First-principles data

Calculations on F-decorated O vacancy near the interface of amorphous Al2O3 on amorphous InGaZnO4 (0.2 Å into the amorphous InGaZnO4 from interface 1) with r2SCAN (remark: one site in one model; a lower structure may be missing; includes a wider rearrangement of the stack; not checked against measurements) yield a binding energy of F relative to interstitial F at 6.3 Å into the amorphous InGaZnO4, positive for bound, EF at the a-InGaZnO4 CBM of 1.65 eV.